First-principles data

ordered WS₀.₅Se₁.₅ (P3m1) (-1.5% uniaxial strain along [1-100]) was studied in vdW-DF-C09 (remark: doubtful), where its electron effective mass equals 0.47 mₑ.
ordered Hf₀.₅Zr₀.₅S₂ (P2/m) (+2% biaxial strain in the (100) plane, other dimensions held) was studied in WC (remark: doubtful), where its electron effective mass equals 0.64 mₑ.
cubic RbPbI3 (Pm-3m) was studied in RPBE, where its electron effective mass equals 0.20 mₑ.
Within mBJ, MgZn₂O₃ (Imm2) is found to have an electron effective mass of 0.38 mₑ.
NaLiB2O4 (I-4) (-1.2% uniaxial strain along [110]) was studied in PBE+D3(BJ) (remark: doubtful: the cell isn't fully relaxed), where its electron effective mass equals 0.65 mₑ.
Pb₂TiSnO₆ (I4mm) was studied in DFT (PBE), where its electron effective mass equals 0.33 mₑ.
NbSe₂Br₂ (C2/m) (+3.6% biaxial strain in the (001) plane) was studied in PBE+D3(BJ), where its electron effective mass equals 0.57 mₑ.
w-BN (P63mc) (+2.4% uniaxial strain along [1-100]) was studied in DFT (PBEsol), where its electron effective mass equals 0.42 mₑ.
Within DFT-LDA, a freestanding sheet of Hf₃S₄Se₂ (remark: doubtful) is found to have an electron effective mass of 0.40 mₑ.
Within PBE+D3(BJ), ordered Sn₀.₇₅Ge₀.₂₅O₂ (P2/m) is found to have an electron effective mass of 0.29 mₑ.
Rb2AgSbCl6 (Fm-3m) was studied in rSCAN, where its electron effective mass equals 0.36 mₑ.
Within rev-vdW-DF2, LiBS2 (P3m1) (+1% uniaxial strain along [0001]) is found to have an electron effective mass of 0.41 mₑ.
Within DFT (PBEsol), InGa₂N₃ (P3m1) (+6.75% shear strain between [11-20] and [0001]) (remark: doubtful: the gap is so narrow that the bands may be inverted) is found to have an electron effective mass of 0.07 mₑ.
Within DFT (PBE), TaNbO₅ (Pm) (-3% uniaxial strain along [001]) (remark: doubtful) is found to have an electron effective mass of 0.82 mₑ.
Rb4Ca3CdCl12 (Im-3m) was studied in DFT-LDA, where its electron effective mass equals 0.45 mₑ.
alpha-quartz SiO₂ (+2.4% biaxial strain in the (0001) plane) was studied in DFT (PBEsol), where its electron effective mass equals 0.51 mₑ. Experiment gives SiO2 (amorphous) an electron mass of 0.5 m_e (film, tunnelling effective mass, thermally grown thin oxide, Fowler-Nordheim tunnelling).
Within DFT-LDA, PbWO₄ (I4₁/amd) is found to have an electron effective mass of 0.87 mₑ.
Within r2SCAN meta-GGA, anatase TiO2 (I41/amd) (+1.5% biaxial strain in the (100) plane) is found to have an electron effective mass of 0.65 mₑ. Measurements on unstrained TiO2 (anatase, I41/amd) find an electron mass of 1 m_e (smallest effective mass, slightly oxygen-deficient).
Within DFT-LDA, Ge₂NBr (Pmn2₁) is found to have an electron effective mass of 0.36 mₑ.
Within DFT (PBEsol), Sr₂GeTiO₆ (P3̄m1) (remark: doubtful) is found to have an electron effective mass of 1.70 mₑ.
A freestanding sheet of Sc₂Se₂Te (+1.5% biaxial strain in its plane) was studied in GLLB-SC, where its electron effective mass equals 0.59 mₑ.
tetragonal HfO₂ was studied in r2SCAN meta-GGA, where its electron effective mass equals 0.88 mₑ.
WMoSe2Te2 (Cm) (+2.4% uniaxial strain along [010], other dimensions held) was studied in DFT-LDA, where its electron effective mass equals 0.57 mₑ.
Within DFT (PBEsol), K3TaO8 (I-42m) is found to have an electron effective mass of 1.50 mₑ.
Within TPSS, ordered Mg₀.₅Zn₀.₅WO₄ (P2) is found to have an electron effective mass of 1.71 mₑ.
Within r2SCAN meta-GGA, ordered Mg₀.₂₅Cd₀.₇₅Se (Amm2) is found to have an electron effective mass of 0.13 mₑ.
Within r2SCAN+D3(BJ), AlB₃N₄ (Imm2) is found to have an electron effective mass of 0.64 mₑ.
Within r2SCAN meta-GGA, Zn₃Te₂S (Cmc2₁) is found to have an electron effective mass of 0.14 mₑ.
ordered Si₀.₅Ge₀.₅ (I4̄m2) (-2.4% biaxial strain in the (001) plane) was studied in RPBE, where its electron effective mass equals 0.27 mₑ.
CsPbCl₂Br (P4/mmm) (-3% uniaxial strain along [100]) was studied in DFT (PBEsol), where its electron effective mass equals 0.19 mₑ.
Within GLLB-SC, ZrSiC₂ (P6₃mc) (-3% biaxial strain in the (0001) plane) is found to have an electron effective mass of 0.49 mₑ.
SiPCl (P1) (-0.8% uniaxial strain along [001]) was studied in GLLB-SC (remark: doubtful), where its electron effective mass equals 1.01 mₑ.